compound & space group & case & functional & remark & smallest-magnitude principal value of the ²³Na hyperfine tensor [MHz] & principal ²³Na hyperfine coupling constant (intermediate in magnitude) [MHz] & ²³Na A-tensor eigenvalue with the largest absolute value [MHz] \\
\hline
wurtzite AlN & P63mc & Na on Al's site, charge -1, spin 1/2, about Cs symmetry, nucleus: Na with 4 N at 2.17 to 2.22 Å, part of the defect, 2.22 Å from the atom with the most spin & DFT-HSE06 & the isotropic part lacks core polarization & 16.5 & -20.9 & -20.9 \\
diamond (C) & - & Na_C, charge -1, spin 1, about C2v symmetry, nucleus: Na with 12 C at 1.87 to 2.57 Å, part of the defect, 1.87 Å from the atom with the most spin & DFT-HSE06 & the isotropic part lacks core polarization & 6.90 & -8.19 & -54.1 \\